Simulation summary

Calculations on CuAu-type CuInSe₂ (biaxially strained by +1% in the (001) plane) with GGA-PBEsol yield an E_strained − E_unstrained of 0.824 meV/atom and a ⟨σ_∥⟩ (tension positive) of 0.607 GPa.